KO3Br (R3m, No. 160), (11-20)-oriented surface, 18.1 Å slab
functional: r2SCAN
ionization potential: 6.65 eV

beta-silicon nitride, (0001)-oriented surface, 4.4 Å slab
functional: HSE06@PBE
ionization potential: 6.74 eV

BeSiP2, (11-20) surface slab, with a thickness of about 11 Å, orientation given in the ordered crystal's own axes
functional: PBEsol+D3
ionization potential: 5.17 eV

6R-PbI2 (R-3m), sheet, 3 layers
functional: PBE+D3(BJ)
ionization potential: 6.17 eV